First-principles data

Q: What does r2SCAN give for Ti₄Cr₂InGe (P4̄m2)?
A: The shear modulus μ is 56 GPa and the Young's modulus is 142 GPa.

Q: What does r2SCAN give for TiVSi4 (Amm2)?
A: The shear modulus μ is 105 GPa and the Young's modulus is 254 GPa.

Task: estimate the r2SCAN result for ScW₂CoB₃ (Cmcm).
Answer: shear modulus μ 197 GPa and Young's modulus 475 GPa

Task: estimate the r2SCAN result for Mg₃Ni₃Rh₈Ga₂ (Pm3̄m).
Answer: shear modulus μ 84 GPa and Young's modulus 218 GPa

Task: estimate the PBEsol result for K₅Sr₃Nb₄Mo₄O₂₄ (C2).
Answer: shear modulus μ 111 GPa and Young's modulus 280 GPa

Task: estimate the r2SCAN result for Ti₃S (Cmcm).
Answer: shear modulus μ 80 GPa and Young's modulus 203 GPa

Task: estimate the r2SCAN result for monoclinic MoO₂ (P2₁/c).
Answer: shear modulus μ 133 GPa and Young's modulus 345 GPa

Task: estimate the r2SCAN+U result for Cu₃FeGaRh₃O₉ (P3m1).
Answer: shear modulus μ 52 GPa and Young's modulus 143 GPa

Task: estimate the r2SCAN result for Zn₂(SeO₃)(SeO₄) (P1).
Answer: shear modulus μ 18 GPa and Young's modulus 47 GPa

Task: estimate the r2SCAN+U result for Mn₃FeV₂F₁₂ (P1̄).
Answer: shear modulus μ 27 GPa and Young's modulus 74 GPa

Q: What does r2SCAN+rVV10 give for VTe (P63/mmc)?
A: The shear modulus μ is 43 GPa and the Young's modulus is 106 GPa.

Q: What does r2SCAN+U give for K₄Fe₃AlO₈ (Cc)?
A: The shear modulus μ is 30 GPa and the Young's modulus is 77 GPa.

Q: What does r2SCAN+U give for CuCd₃O₄ (P4̄m2)?
A: The shear modulus μ is 28 GPa and the Young's modulus is 77 GPa.

Q: What does r2SCAN give for CoGa₄Al (I4/mcm)?
A: The shear modulus μ is 42 GPa and the Young's modulus is 110 GPa.

Q: What does r2SCAN+U give for Li₃Mg₂Ni₂RuO₈ (Cmm2)?
A: The shear modulus μ is 92 GPa and the Young's modulus is 227 GPa.

Task: estimate the r2SCAN result for Fe8Ni (P63/mmc).
Answer: shear modulus μ 60 GPa and Young's modulus 161 GPa

Task: estimate the r2SCAN result for SrZr₂N₂S₂ (R3̄m).
Answer: shear modulus μ 61 GPa and Young's modulus 157 GPa

Task: estimate the r2SCAN+U result for SrFe₅OsO₁₁ (Pnma).
Answer: shear modulus μ 80 GPa and Young's modulus 209 GPa

Q: What does r2SCAN give for Mn₂BiAs (Pnma)?
A: The shear modulus μ is 29 GPa and the Young's modulus is 72 GPa.

Q: What does r2SCAN+U give for murdochite (PbCu₆O₈)?
A: The shear modulus μ is 42 GPa and the Young's modulus is 116 GPa.

Task: estimate the r2SCAN result for LiYF₄ (I4₁/a).
Answer: shear modulus μ 34 GPa and Young's modulus 90 GPa
In the lab, it shows a shear modulus of 32 GPa and a Young's modulus of 75 GPa.

Task: estimate the r2SCAN+U result for MgFeSb₄O₁₂ (Cmmm).
Answer: shear modulus μ 103 GPa and Young's modulus 261 GPa

Task: estimate the r2SCAN+U result for distorted infinite-layer CaFeO₂.
Answer: shear modulus μ 48 GPa and Young's modulus 126 GPa

Task: estimate the r2SCAN result for Fe4Ni3PtSi16 (P4/mmm).
Answer: shear modulus μ 62.8 GPa and Young's modulus 169 GPa

Task: estimate the r2SCAN+U+rVV10 result for CuSi₂O₅ (C2/m).
Answer: shear modulus μ 20 GPa and Young's modulus 48 GPa

Task: estimate the r2SCAN+rVV10 result for AuIn₂Bi (P3̄m1).
Answer: shear modulus μ 13 GPa and Young's modulus 37 GPa

Q: What does r2SCAN give for clinopyroxene MgGeO₃?
A: The shear modulus μ is 74 GPa and the Young's modulus is 186 GPa.

Q: What does r2SCAN give for Zr2TiO6 (P-1)?
A: The shear modulus μ is 45 GPa and the Young's modulus is 124 GPa.

Q: What does r2SCAN give for CaMnSn (P6̄2m)?
A: The shear modulus μ is 39 GPa and the Young's modulus is 93 GPa.

Q: What does PBEsol give for ScTi₄Cu₈Zn₃ (Pm3̄m)?
A: The shear modulus μ is 43 GPa and the Young's modulus is 118 GPa.

Q: What does r2SCAN give for TiNiH₃ (Cmcm)?
A: The shear modulus μ is 71 GPa and the Young's modulus is 187 GPa.

Task: estimate the r2SCAN result for Mn₂SiC (P6₃/mmc).
Answer: shear modulus μ 109 GPa and Young's modulus 275 GPa